## decomposition of surface-bound C2H6 to 2 surface-bound CH3 fragments on the Ru(10-11) facet
harmonic transition-state theory on RPBE//rev-vdW-DF2 results
remark: only an estimate, as no saddle converged; the reactant is unbound in this method, so this means little
lg(k_fwd/s⁻¹) at 200 °C: -7.2
lg(k_fwd/s⁻¹) at 300 °C: -3.6
lg(k_fwd/s⁻¹) at 400 °C: -1.2

## the reaction CCHCHCHO* → CCHCCHO* + H* on Mo(321)
harmonic transition-state theory on rev-vdW-DF2 results
remark: this method missed its lab check on barriers
lg(k_fwd/s⁻¹) at 200 °C: 9.0
lg(k_fwd/s⁻¹) at 300 °C: 9.8
lg(k_fwd/s⁻¹) at 400 °C: 10.3
log10 k_b (s⁻¹ per site, unit coverages) at 300 °C: 4.7